Simulation summary

Within hybrid DFT (HSE06), monoclinic B5N3P2 (space group #8) is found to have an average volume per atom of 10.0 Å^3/atom.
Within DFT (LDA), orthorhombic Sn2YCa (space group #38) is found to have a density of electronic states g(E) within roughly 0.2 eV on either side of the Fermi level of 0.650 states/eV per atom and a mean carrier speed at the Fermi energy of 3.744 10⁵ m/s.
TaNbAs2O10 (space group Amm2) was studied in DFT-PBEsol, where its lowest optical-branch frequency at the BZ center (negative for an imaginary mode) equals 59.31 cm^-1, its average high-frequency dielectric constant equals 3.876 and its n∞ (orientational average) equals 1.969.
Within DFT-PBEsol, tetragonal PdIrNb2 (space group #123) is found to have a density of electronic states g(E) within roughly 0.2 eV on either side of the Fermi level of 0.773 states/eV per atom, a mean carrier speed at the Fermi energy of 5.029 10⁵ m/s, a shear modulus (VRH average) of 104.3 GPa, a Young's modulus (Voigt–Reuss–Hill average) of 273.3 GPa, an elastic stiffness constant C11 of 432.4 GPa and an elastic stiffness constant C12 of 115.9 GPa.